Simulation summary

| compound | space group | case | method | remark | result |
|---|---|---|---|---|---|
| beta-Ga2O3 | C2/m | P on O's site, charge 0, spin 1/2, on the O site with 3 Ga at a mean 1.91 Å, about Cs symmetry, nucleus: Ga with 5 O at 1.95 to 2.18 Å and 1 P at 2.27 Å, 2.27 Å from the atom with the most spin, mean of 2 alike | DD-PBE0 on HSE06 geometries | this charge is never the stable one | ⁶⁹Ga quadrupolar coupling constant CQ -31.4 MHz; Voronoi atomic spin population ρ 0.017 electrons |
| wurtzite GaN | P6_3mc | Al_Ga-V_Ga associate, charge 0, spin 3/2, about Cs symmetry, nucleus: Ga with 4 N at 1.92 to 1.96 Å, 1.92 Å from the atom with the most spin, mean of 2 alike, the higher in isotropic coupling's size of 2 such | r²SCAN on HSE06 geometries | - | ⁶⁹Ga quadrupolar coupling constant CQ 8.31 MHz; Voronoi atomic spin population ρ -0.005 electrons |
| ZnGaInO4 | P2/m | V_Ga-V_O associate, Ga and Zn ordered in rows, charge 0, spin 1/2, on the O site with 2 Ga and 2 Zn at a mean 1.99 Å, about C1 symmetry, nucleus: Ga with 5 O at 1.87 to 2.17 Å, 1.88 Å from the atom with the most spin | PBEsol on HSE06 geometries | the sign means little, as η is near 1 | ⁶⁹Ga quadrupolar coupling constant CQ 7.22 MHz |